Simulation summary

4H-SiC grown at T = 1525 °C with anion share 0.8 and doped with Al to 10^19.7 cm^-3 by VASP (PBEsol) -> log10 of the p-type carrier density in 1/cm³ 18.98, log₁₀ of the charge carried by compensating defects in e per cm³ 14.8, supersaturation of the dopant -0.212 eV